Simulation summary

formula & space group & theory & result \\
\hline
BaC2 & C2/c, monoclinic & DFT (r2SCAN) & hole mass (along b) 2.8 m_e; hole mass (at 3° from a) 3.4 m_e; hole mass (at 3° from the normal to the ab plane) 4.9 m_e \\
Rb2Ge3Br8 & C2/m, monoclinic & r²SCAN+rVV10 & mean electron effective mass 0.61 m_e \\
InCuNaBr6 & C2, monoclinic & r²SCAN+rVV10 shifted to the HSE06 gap & refractive index at long wavelengths 2.00; electronic permittivity 4.00; refractive index at 589 nm 2.07; birefringence at long wavelengths 0.121; birefringence at 589 nm 0.310; onset of direct absorption at 1 per μm 1.98 eV \\
CoNb2(P2O7)3 & P21/c & r²SCAN+U & formation energy -2.52 eV/atom \\
HfRu4Ga3 & Pmmm & DFT (r2SCAN) & unscreened plasma energy of free electrons 4.91 eV; least unscreened plasma energy over polarisations 3.87 eV; lowest plasmon 19.46 eV; sunlight absorbed by an opaque piece 47 %; daylight through a 10 nm film 33 %; width of hyperbolic range 0.00 eV \\
NaPb2LaS4 & I4/mmm & r²SCAN+rVV10 & mean Bader charge (Na) 0.86 e; mean Bader charge (Pb) 1.04 e; mean Bader charge (La) 1.93 e; mean Bader charge (S) -1.22 e \\
Fe3Pu(BO3)4 & C2 & r²SCAN+U & formation energy -2.45 eV/atom \\
Mn16SiC4 & C2/m & DFT (r2SCAN) & formation energy -0.06 eV/atom \\
CsRb2ScCl6 & P21/c & r²SCAN+rVV10 & formation energy -2.43 eV/atom \\
Sn2Pd9Y & P4/mmm, tetragonal & DFT (r2SCAN) & plasma frequency 2.89 eV; rms Fermi velocity 5.72 ×10⁵ m/s; resistivity times mean free path 34.9 ×10⁻¹⁶ Ω m²; lowest plasma frequency 2.47 eV; highest plasma frequency 3.07 eV; resistivity times mean free path along best axis 31.1 ×10⁻¹⁶ Ω m² \\
Ca3GaAlGe2 & Imm2 & DFT (r2SCAN) & reflectance (450 nm) 45 %; reflectance (550 nm) 44 %; reflectance (633 nm) 43 %; reflectance (650 nm) 42 % \\
Zn5Ta & Cmmm, orthorhombic & DFT (r2SCAN) & bulk modulus 123 GPa \\
In3Te & Imma, orthorhombic & r²SCAN+rVV10 & permittivity at 633 nm (ε1) -2.5; permittivity at 633 nm (ε2) 31 \\
InGdBa2Se5 & Cmc2_1, orthorhombic & r²SCAN+rVV10 & hole mass (along b) 0.47 m_e; hole mass (along a) 2.5 m_e; hole mass (along c) 2.7 m_e \\
Os3YO9 & P2_1/m, monoclinic & DFT (r2SCAN) & net magnetic moment 0.00 μB/atom \\
Y5Pt2O12 & C2/m & DFT (r2SCAN) & states at the Fermi level 0.29 per eV per atom \\
V3Ti2Cu15S20 & P-42m, tetragonal & DFT (r2SCAN) & net magnetic moment 0.03 μB/atom \\
NpSr2Rb3O6 & C2/m, monoclinic & DFT (r2SCAN) & site moments (Np) 1.86 μB \\
Zn2Pt5Pd & Pbam, orthorhombic & DFT (r2SCAN) & interband ε2 (0.5 eV) 61; interband ε2 (0.75 eV) 43; interband ε2 (1 eV) 41; interband ε2 (1.25 eV) 35; interband ε2 (1.5 eV) 28; interband ε2 (2 eV) 25 \\
CoMn5S8 & F-43m & DFT (r2SCAN) & net magnetic moment 0.57 μB/atom \\
ScLa3Sb2 & Immm, orthorhombic & r²SCAN+rVV10 & magnetisation 0.19 T; spin polarisation at Fermi level -9 % \\
Ir2Mg9Sr & I4_1/amd, tetragonal & DFT (r2SCAN) & resistivity times mean free path along worst axis 27.7 ×10⁻¹⁶ Ω m² \\
PtIrCa6 & P-31c, trigonal & DFT (r2SCAN) & formation energy -0.44 eV/atom \\
Hf2ZrRu5B2 & P4/mbm & DFT (r2SCAN) & mean Bader charge (Hf) 1.72 e; mean Bader charge (Zr) 1.48 e; mean Bader charge (Ru) -0.86 e; mean Bader charge (B) -0.31 e \\